DFT results

## dehydrated a-SiO₂ surface carrying free OH groups (1.4 per nm²) alongside strained, exposed Si atoms, surface Si atom (bonded to 4 O, and to O of the adsorbate; 1.5 Å below the adsorbate-free surface's top heavy atom) beside intact adsorbed SiMe3(OEt), areal coverage of 0.69 per square nanometer
PBEsol ΔSCF on r2SCAN+rVV10 geometries results
remark: its lab check passed, but had no case like this; one small patch, and a learned potential made the glass; the surface is metastable, as it has a lower form
Si 2p3/2 binding energy (referenced to the vacuum level of the adsorbate-free surface, calibrated to one measured line): 109.05 eV
Si 2p3/2 CLS relative to the substrate component: 0.48 eV

## silicon (100) surface (2×1) whose dimers each carry one hydrogen atom and one OH group, with all the groups on the same side of the row, surface Si atom (bonded to O and 2 Si, and to O of the adsorbate; 1.5 Å below the adsorbate-free surface's top heavy atom) beside reacted N2O (split into N2 (with no bond to the surface) and O (on Si)), areal coverage of 0.85 per square nanometer
PBEsol ΔSCF on r2SCAN+rVV10 geometries results
remark: other products may be lower
Si 2p3/2 binding energy (referenced to the vacuum level of the adsorbate-free surface, calibrated to one measured line): 105.23 eV
Si 2p3/2 CLS relative to the substrate component: 1.52 eV